Computed values

FeCo3Si2 (space group C2/m), at 10 GPa / DFT-HSE06 / magnetic moment per atom 1.17 Bohr magnetons per atom
VS₂ (space group R3m), on the lattice of TaS2 / rev-vdW-DF2 / magnetic moment per atom 0.26 Bohr magnetons per atom
U2N2Te (space group I4/mmm), +3.6% shear strain between [100] and [001] / DFT-PBEsol / magnetic moment per atom 0.80 Bohr magnetons per atom
MnH₂ (space group I4/mmm), at 5 GPa / MS-B86bl (remark: not the ground state) / magnetic moment per atom 0.00 Bohr magnetons per atom